Simulation summary

r2SCAN+rVV10 gives the (0001) Cs₂La₂S₃ surface [P6̄m2, no. 187] a WF of 1.99 eV.

r2SCAN predicts that the (0001) surface of Ta12Nb12Sn7C12 [P-6m2] has a WF of 5.12 eV.